Computed values

r2SCAN predicts that LuZnPO (space group R-3m) has a lattice thermal conductivity in its best direction at 300 K by the Boltzmann equation in r2SCAN of 7.37 W/(m K).
r2SCAN gives a (021) slab of magnesium niobium oxide (Mg2Nb2O7) (space group C2/m) a surface energy of 0.78 J/m².
r2SCAN+U predicts that rubidium chromium fluoride (RbCrF6) (space group R-3) (remark: the magnetic order is undecided) has a largest atomic moment of 0.87 μB, a magnetisation of 0.10 T and a lead of parallel spins over the best other order of 0.0 meV per magnetic atom.
HSE06, on the structure from r2SCAN+U+rVV10, of the electrons alone, at long wavelengths predicts that Ge2MoO6 (space group C2/c) has a birefringence of 0.098 and a refractive index of 1.926.